Sc4GeSe3 (P2/c); PET-OMAD-S (machine-learned potential); ΔH$_f$: -1.6 eV atom⁻¹